Simulation summary

compound & space group & system & observed & method & result \\
\hline
YScBN3 & P3m1 & - & - & GGA-PBEsol & minimum optical phonon frequency ω$_{min}$ at the Γ point (imaginary modes negative) -505.7 cm-1 \\
rhombohedral Sb$_2$Se$_3$ & - & - & - & PBE+D3(BJ) & minimum optical phonon frequency ω$_{min}$ at the Γ point (imaginary modes negative) 54.59 cm-1 \\
Ba$_2$SnZrO$_6$ & P4/mmm, no. 123 & - & - & rigid-ion Morse (force field) & minimum optical phonon frequency ω$_{min}$ at the Γ point (imaginary modes negative) 97.11 cm-1 \\
SnMoSe$_4$ & P$\bar{6}$m2, no. 187 & - & - & PBE+D3(BJ) & minimum optical phonon frequency ω$_{min}$ at the Γ point (imaginary modes negative) 25.97 cm-1 \\
IrCo$_7$ & Fmmm, no. 69 & - & - & PET-OMat-S (machine-learned potential) & minimum optical phonon frequency ω$_{min}$ at the Γ point (imaginary modes negative) 112.7 cm-1 \\
Na2MoO4 & Fd-3m & +0.5% uniaxial strain along [001] & unstrained Na2MoO4 (Fd-3m): refractive index 1.714 & r²SCAN & minimum optical phonon frequency ω$_{min}$ at the Γ point (imaginary modes negative) 119.4 cm-1; ⟨ε$_∞$⟩ 2.803; long-wavelength index of refraction (isotropic average) 1.674; extraordinary minus ordinary refractive index 0.003 \\
K2TaVO6 & Amm2 & - & - & MACE-MPA-0 (machine-learned potential) & minimum optical phonon frequency ω$_{min}$ at the Γ point (imaginary modes negative) 108.3 cm-1 \\
ordered InP$_{0.6}$As$_{0.4}$ & R3m, no. 160 & - & - & SevenNet-l3i5 (machine-learned potential) & minimum optical phonon frequency ω$_{min}$ at the Γ point (imaginary modes negative) 35.94 cm-1 \\
Sn2Ge3Si3 & P3m1 & - & - & DFT-LDA & minimum optical phonon frequency ω$_{min}$ at the Γ point (imaginary modes negative) 41.65 cm-1 \\
antiperovskite MgCNi$_3$ & - & - & - & GGA-PBEsol & minimum optical phonon frequency ω$_{min}$ at the Γ point (imaginary modes negative) 137.5 cm-1 \\
YInGa$_2$N$_4$ & P2/m, no. 10 & - & - & PET-MAD-S 1.6 (machine-learned potential) & minimum optical phonon frequency ω$_{min}$ at the Γ point (imaginary modes negative) 92.54 cm-1 \\
ordered AlP$_{0.5}$As$_{0.5}$ & R$\bar{3}$m, no. 166 & - & - & SevenNet-l3i5 (machine-learned potential) & minimum optical phonon frequency ω$_{min}$ at the Γ point (imaginary modes negative) 118.4 cm-1 \\